* TlO(OH) [R3m], scheme: MBD-FI, parts: layers: HSE06 without dispersion (on r²SCAN+rVV10's structures) exfoliation energy in HSE06 without a dispersion term 42.3 meV/Å²
* Ta7N9 [C2/m], (40-3) face: r²SCAN work function 3.3 eV